At the DFT (PBEsol) level, a neutral Ga vacancy (site 3 of 3) in Ba2In3Ga4Sn in P-4m2 (30-atom cell, from the pure elements) shows an energy of formation of 0.6 eV.
At the OFR2 level, V_Ni⁰ (next to 6 Ga and 4 Ni) in Ga₇Ni₅Sc in C2 (26-atom supercell, referenced to the pure elements) (remark: doubtful: it includes the strain energy of another functional's geometry) shows an energy of formation of 1.5 eV.
At the rVV10 level, V_Pb⁰ (site 1 of 5) in SnPb₅S₅Te in Cm (36-atom supercell, referenced to the pure elements) shows an energy of formation of 2.1 eV.
At the r2SCAN meta-GGA level, Oᵢ⁰ in TaCa₃O₆ in R-3 (40-atom supercell, referenced to the pure elements) shows an energy of formation of -0.9 eV.
According to r2SCAN meta-GGA, Cu_Y⁰ in CuY₃Mg₃Si₂ in P-62m (27-atom supercell, referenced to the pure elements) has an energy of formation of 2.9 eV.
According to SevenNet-0+D3(BJ) (machine-learned potential), V_O⁰ (next to 3 La and 1 Zr) in ZrLa₂O₅ in Cmcm (32-atom supercell, referenced to the pure elements) has an energy of formation of 6.5 eV.
According to PET-MAD-S 1.6 (machine-learned potential), P_As⁰ in Y₄AsP₂ in P2₁/m (28-atom supercell, referenced to the pure elements) has an energy of formation of 0.0 eV.
At the DFT (PBEsol) level, a neutral Cu-on-As antisite in CaCu6As2 in P4/mmm (36-atom cell, from the pure elements) shows an energy of formation of 0.9 eV.